Computed values

Formula & System & Theory & Remark & Result \\
\hline
N in-diffusion at Si/Ti-terminated Ti$_{5}$Si$_{3}$(0001) & θ_N = 2.1 atoms/nm², lowest surface minimum → lowest subsurface minimum ≤ 2.15 Å deep & BEEF-vdW on rescaled rev-vdW-DF2 geometries & not checked against measurements & E$_{a}$ (overall, without ZPE) 0.56 eV \\
upward diffusion of subsurface nitrogen at the Al/Rh-terminated (110) facet of RhAl & from the preferred subsurface site in the top 2.15 Å to the preferred adsorption site, at 1.3 N atoms per nm² & RPBE on rescaled rev-vdW-DF2 geometries & not checked against measurements & E$_{a}$ (overall, without ZPE) 0.18 eV \\
a-SiO$_{2}$ (4.1 OH/nm²) & reaction O-H* + O-Ga(NMe2)2* → (O)2Ga(NMe2)* + HNMe2 (later ligand exchange; following O-H* + Ga(NMe2)3 → O-Ga(NMe2)2* + HNMe2; the grafted Ga is bonded to one O and one OH of the surface), periodic cell with a 1.45 nm² cross section & RPBE//r2SCAN+rVV10 & r2SCAN+rVV10 missed its lab check on barriers; one patch of a glass that a learned potential made; the path ends above the lowest product, and the step's own rise may be far lower; the starting surface has a lower form & overall barrier E$_{b}$ (biggest climb from any state to a downstream state, up to and including desorption) 1.56 eV \\
(110)-oriented MgF$_{2}$ surface & ligand transfer F* + BCl3 → Cl* + BFCl2, which hands Cl to a top Mg atom (originally bonded to 5 F; already with 1 Cl in place of as many F), lateral cell area of 1.58 nm² & RPBE//r2SCAN+rVV10 & r2SCAN+rVV10 missed its lab check on barriers; a lower path may exist; the product has a lower form & largest cumulative energy rise from any state to a later one on the reaction and desorption pathway 1.04 eV \\